DFT results

DFT-r2SCAN predicts that tetragonal IrMo (space group P4/mmm) has a mean Bader basin volume (Mo) of 12.6 Å³ and a mean Bader basin volume (Ir) of 16.9 Å³.
DFT-r2SCAN gives tetragonal IrCaSiN (space group P4/nmm) a mean Bader basin volume (Ca) of 13.3 Å³, a mean Bader basin volume (Ir) of 23.1 Å³, a mean Bader basin volume (Si) of 6.4 Å³ and a mean Bader basin volume (N) of 20.6 Å³.
DFT-r2SCAN predicts that tetragonal Sn4AuAg3Sr2 (space group P-4m2) has a mean Bader basin volume (Sr) of 20.9 Å³, a mean Bader basin volume (Ag) of 24.8 Å³, a mean Bader basin volume (Au) of 27.6 Å³ and a mean Bader basin volume (Sn) of 27.6 Å³.
DFT-r2SCAN predicts that cubic Cr2MgSe4 (space group Fd-3m) has a mean Bader basin volume (Mg) of 6.9 Å³, a mean Bader basin volume (Cr) of 10.9 Å³ and a mean Bader basin volume (Se) of 31.3 Å³.
r2SCAN+rVV10 predicts that C11H9Br3Cu2N2O2 (space group P-1) has a mean Bader basin volume (N) of 12.4 Å³, a mean Bader basin volume (H) of 5.7 Å³, a mean Bader basin volume (Cu) of 12.2 Å³, a mean Bader basin volume (C) of 10.0 Å³, a mean Bader basin volume (O) of 13.8 Å³ and a mean Bader basin volume (Br) of 36.0 Å³.
r2SCAN+U predicts that orthorhombic NpMnCsCl6 (space group Imma) has a mean Bader basin volume (Cs) of 42.7 Å³, a mean Bader basin volume (Mn) of 11.2 Å³, a mean Bader basin volume (Np) of 21.5 Å³ and a mean Bader basin volume (Cl) of 33.8 Å³.
DFT-r2SCAN gives monoclinic Sc5CaS6 (space group C2/m) a mean Bader basin volume (Ca) of 12.0 Å³, a mean Bader basin volume (Sc) of 10.9 Å³ and a mean Bader basin volume (S) of 25.6 Å³.
DFT-r2SCAN gives ScFe6Sn6 (space group P6/mmm) a mean Bader basin volume (Sc) of 12.1 Å³, a mean Bader basin volume (Fe) of 13.5 Å³ and a mean Bader basin volume (Sn) of 21.6 Å³.
r2SCAN+rVV10 predicts that tetragonal BiRhBaAs (space group P4/nmm) has a mean Bader basin volume (Ba) of 28.0 Å³, a mean Bader basin volume (Rh) of 19.3 Å³, a mean Bader basin volume (Bi) of 37.5 Å³ and a mean Bader basin volume (As) of 24.9 Å³.
r2SCAN+rVV10 predicts that rhombohedral Np3ScCs4S8 (space group R-3m) has a mean Bader basin volume (Cs) of 35.5 Å³, a mean Bader basin volume (Sc) of 10.9 Å³, a mean Bader basin volume (Np) of 21.3 Å³ and a mean Bader basin volume (S) of 31.2 Å³.
DFT-r2SCAN gives trigonal ZnO (space group P3m1) a mean Bader basin volume (Zn) of 10.5 Å³ and a mean Bader basin volume (O) of 13.1 Å³.
r2SCAN+rVV10 predicts that orthorhombic MgSr3Br8 (space group C222) has a mean Bader basin volume (Sr) of 19.5 Å³, a mean Bader basin volume (Mg) of 6.1 Å³ and a mean Bader basin volume (Br) of 44.2 Å³.
r2SCAN+U predicts that NaCuPd2F8 (space group C2/m) has a mean Bader basin volume (Na) of 7.9 Å³, a mean Bader basin volume (Cu) of 9.1 Å³, a mean Bader basin volume (Pd) of 14.4 Å³ and a mean Bader basin volume (F) of 13.7 Å³.
r2SCAN+rVV10 predicts that orthorhombic TeSe (space group P2_12_12_1) has a mean Bader basin volume (Te) of 36.1 Å³ and a mean Bader basin volume (Se) of 33.6 Å³.
r2SCAN+U+rVV10 predicts that triclinic Cu2U3O8(CO3)2(OH)2·4H2O (space group P-1) has a mean Bader basin volume (Cu) of 9.8 Å³, a mean Bader basin volume (U) of 14.2 Å³, a mean Bader basin volume (H) of 1.7 Å³, a mean Bader basin volume (C) of 3.3 Å³ and a mean Bader basin volume (O) of 15.3 Å³.
r2SCAN+U gives YNiNpO6 (space group P-31c) a mean Bader basin volume (Y) of 12.8 Å³, a mean Bader basin volume (Ni) of 8.7 Å³, a mean Bader basin volume (Np) of 13.0 Å³ and a mean Bader basin volume (O) of 13.9 Å³.
DFT-r2SCAN gives tetragonal Al4GaAg3Ba2 (space group P-4m2) a mean Bader basin volume (Ba) of 26.5 Å³, a mean Bader basin volume (Ag) of 29.3 Å³, a mean Bader basin volume (Ga) of 25.9 Å³ and a mean Bader basin volume (Al) of 16.9 Å³.
r2SCAN+rVV10 gives Y6Bi2SbTe3 (space group C2/m) a mean Bader basin volume (Y) of 17.3 Å³, a mean Bader basin volume (Bi) of 43.3 Å³, a mean Bader basin volume (Sb) of 42.1 Å³ and a mean Bader basin volume (Te) of 41.9 Å³.
DFT-r2SCAN predicts that NaMg2CoH8 (space group P-3m1) has a mean Bader basin volume (Na) of 11.0 Å³, a mean Bader basin volume (Mg) of 5.7 Å³, a mean Bader basin volume (Co) of 11.4 Å³ and a mean Bader basin volume (H) of 10.7 Å³.
DFT-r2SCAN predicts that hexagonal Zr4PN2S (space group P-6m2) has a mean Bader basin volume (Zr) of 12.8 Å³, a mean Bader basin volume (P) of 21.8 Å³, a mean Bader basin volume (N) of 13.1 Å³ and a mean Bader basin volume (S) of 21.3 Å³.
DFT-r2SCAN gives cubic InNi4Mg (space group F-43m) a mean Bader basin volume (Mg) of 5.4 Å³, a mean Bader basin volume (Ni) of 13.9 Å³ and a mean Bader basin volume (In) of 17.7 Å³.
DFT-r2SCAN predicts that trigonal CsOsP2O8 (space group P-3) has a mean Bader basin volume (Cs) of 37.4 Å³, a mean Bader basin volume (Os) of 10.5 Å³, a mean Bader basin volume (P) of 2.9 Å³ and a mean Bader basin volume (O) of 15.8 Å³.
DFT-r2SCAN gives tetragonal AuPt2Y (space group I4/mmm) a mean Bader basin volume (Y) of 12.7 Å³, a mean Bader basin volume (Pt) of 20.2 Å³ and a mean Bader basin volume (Au) of 19.3 Å³.
r2SCAN+rVV10 gives C16H11CdIN2O (space group P-1) a mean Bader basin volume (N) of 13.1 Å³, a mean Bader basin volume (H) of 6.7 Å³, a mean Bader basin volume (Cd) of 17.7 Å³, a mean Bader basin volume (C) of 10.3 Å³, a mean Bader basin volume (O) of 15.3 Å³ and a mean Bader basin volume (I) of 55.0 Å³.